DFT results

HSE06 run on Ga2Fe2S5, freestanding sheet (remark: doubtful: the cells may be in different spin or electronic states, so their differences needn't come from the stated change) finished: density of states within about 0.4 eV of the Fermi level = 0.000 states/eV per atom
LDA run on A15 Nb3Al (Pm-3n), Ru substituting for Nb, 1 in 24 finished: density of states within about 0.4 eV of the Fermi level = 1.184 states/eV per atom
r2SCAN run on tetragonal Au2Ti (I4/mmm, tetragonal), Ge at the Ti position, 1 in 9 finished: density of states within about 0.4 eV of the Fermi level = 0.504 states/eV per atom, spin polarisation near the Fermi level = 36.68 %, net spin moment of the cell = 4.304 μB, largest spin moment on one atom = 0.533 μB
rev-vdW-DF2 run on orthorhombic PdPt2Ta (Pmmn, orthorhombic), Zr at the Ta position, 1 in 8 finished: density of states within about 0.4 eV of the Fermi level = 0.475 states/eV per atom
HSE06 run on tetragonal ordered Hf4.5Ti0.5In (P4/mmm, tetragonal) finished: density of states within about 0.4 eV of the Fermi level = 0.800 states/eV per atom
vdW-DF3-opt1 run on Zr2O (P312), neutral O vacancy (site 3 of 5), 36-atom cell finished: density of states within about 0.4 eV of the Fermi level = 0.523 states/eV per atom
r2SCAN run on A15 SnV3, Rh at the Sn position, 1 in 8 finished: density of states within about 0.4 eV of the Fermi level = 1.163 states/eV per atom
r2SCAN+rVV10+SOC run on trigonal HfY2N3 (P-3m1, trigonal), neutral Y-on-Hf antisite, 24-atom cell finished: density of states within about 0.4 eV of the Fermi level = 0.145 states/eV per atom
TM run on YPtPdIn (F-43m), Zn substituting for Pt, 1 in 8 finished: density of states within about 0.4 eV of the Fermi level = 0.482 states/eV per atom
r2SCAN+D3(BJ)-ATM run on tetragonal CuWTi2 (P4/mmm, tetragonal), neutral Ti-site vacancy, 32-atom cell finished: density of states within about 0.4 eV of the Fermi level = 0.948 states/eV per atom
HSE06 run on orthorhombic AlIn5 (Fmmm, orthorhombic), neutral In-site vacancy (10-fold site), 24-atom cell finished: density of states within about 0.4 eV of the Fermi level = 0.426 states/eV per atom
r2SCAN+SOC run on Nb5Bi (C2/m), Sn substituting for Bi, 1 in 4 finished: density of states within about 0.4 eV of the Fermi level = 0.773 states/eV per atom
r2SCAN run on tetragonal Ag5Y4Mg (P4/mmm, tetragonal), neutral Ag-site vacancy (site 1 of 3), 40-atom cell finished: density of states within about 0.4 eV of the Fermi level = 0.688 states/eV per atom
PBEsol run on orthorhombic lanthanum titanium trioxide (Pnma, orthorhombic), Sr at the La position, 1 in 8 finished: density of states within about 0.4 eV of the Fermi level = 0.432 states/eV per atom
r2SCAN+D3(BJ) run on 2H-niobium disulfide, Ge at the Nb position, 1 in 8 (remark: doubtful: the cells may differ in a second way, such as a distortion that only some of them made, so their differences needn't come from the stated change) finished: density of states within about 0.4 eV of the Fermi level = 0.559 states/eV per atom
rev-vdW-DF2 run on hexagonal Co3Si (P63/mmc, hexagonal), Ni at the Co position, 1 in 18 finished: density of states within about 0.4 eV of the Fermi level = 1.305 states/eV per atom
PBEsol run on monoclinic InSnAu4Sb2Bi4 (Pm, monoclinic) finished: density of states within about 0.4 eV of the Fermi level = 0.375 states/eV per atom, highest zone-centre vibration of the computed cell = 131.2 cm⁻¹, energy of mixing from InAu2SbBi2 and SnAu2SbBi2 in the R3m structure = 0.977 meV/atom
r2SCAN+SOC run on hexagonal Al2Cu3Y (P6/mmm, hexagonal), neutral Al-site vacancy, 54-atom cell finished: density of states within about 0.4 eV of the Fermi level = 0.431 states/eV per atom
HSE06 run on orthorhombic V3Ti3W2Si8 (Pmm2, orthorhombic) finished: density of states within about 0.4 eV of the Fermi level = 0.368 states/eV per atom
LDA run on orthorhombic CoV15 (Cmmm, orthorhombic), neutral vanadium-site vacancy (site 3 of 7), 32-atom cell finished: density of states within about 0.4 eV of the Fermi level = 1.407 states/eV per atom
SOGGA run on cubic AlCa3O (Pm-3m, cubic), Na at the Ca position, 1 in 24 finished: density of states within about 0.4 eV of the Fermi level = 0.557 states/eV per atom
PBEsol run on L12 Ir3V, Mg at the vanadium position, 1 in 8 finished: density of states within about 0.4 eV of the Fermi level = 0.629 states/eV per atom
r2SCAN run on orthorhombic Au2SrBa3O (Immm, orthorhombic) finished: density of states within about 0.4 eV of the Fermi level = 0.722 states/eV per atom
OFR2 run on tetragonal copper aluminate (I41/amd, tetragonal) finished: density of states within about 0.4 eV of the Fermi level = 0.450 states/eV per atom, spin polarisation near the Fermi level = -83.55 %, largest spin moment on one atom = 0.644 μB
HSE06 run on NiGa3 (P42/mnm) finished: density of states within about 0.4 eV of the Fermi level = 0.333 states/eV per atom
PBEsol run on monoclinic Al2MoNi3B4 (Cm, monoclinic) finished: density of states within about 0.4 eV of the Fermi level = 0.324 states/eV per atom, energy of mixing from Ni2AlB2 and Mo2AlB2 in the Cmmm structure = 61.86 meV/atom
PBEsol run on MgPtCu4 (F-43m) finished: density of states within about 0.4 eV of the Fermi level = 0.360 states/eV per atom
r2SCAN run on monoclinic RhCu2Se4 (P2/m, monoclinic), Br at the Se position (next to 2 Cu and 2 Rh), 1 in 16 finished: density of states within about 0.4 eV of the Fermi level = 0.453 states/eV per atom
PBEsol run on ThSi2-type YSi2 (I41/amd), Sc substituting for Y, 1 in 10 finished: density of states within about 0.4 eV of the Fermi level = 0.410 states/eV per atom
r2SCAN-L run on triclinic In4Pd5Pt4 (P-1, triclinic) finished: density of states within about 0.4 eV of the Fermi level = 0.419 states/eV per atom
v2-sregTM run on hexagonal Nb2ZrN3 (P-6m2, hexagonal) finished: density of states within about 0.4 eV of the Fermi level = 0.304 states/eV per atom
r2SCAN run on tetragonal Co9WNb2 (P4/mmm, tetragonal) finished: density of states within about 0.4 eV of the Fermi level = 0.787 states/eV per atom